DFT results

Calculations on an S atom (bonded to H and C, and to Zr of the surface; donating an H bond to O) of intact adsorbed BuSH on clean monoclinic ZrO2(-111) surface (coverage 0.75 per nm²) with PBEsol ΔSCF on r²SCAN+rVV10 geometries (remark: its lab check passed, but had no case like this; at best metastable, as a reacted form is lower) yield a S 2p3/2 binding energy (referenced to the vacuum level of the adsorbate-free surface, calibrated to one measured line) of 168.32 eV. Calculations on an added S atom (bonded to 3 O at 1.50 to 1.60 Å; 0.3 Å into the amorphous InGa3Zn2O8 from the interface) at an O vacancy with added S (charge +6; 0.3 Å into the amorphous InGa3Zn2O8 from the interface) in a stack of amorphous Al2O3 on amorphous InGa3Zn2O8 with r²SCAN ΔSCF on HSE06 geometries (remark: atoms' shifts narrowly missed their lab check; one small model of the interface; includes a wider rearrangement of the stack; an unsure alignment; atoms move off their sites; the passivant doesn't stay bonded at the defect) yield a XPS binding energy of S 2p3/2 from the valence-band edge of amorphous InGa3Zn2O8, with single-line calibration to experiment of 166.30 eV.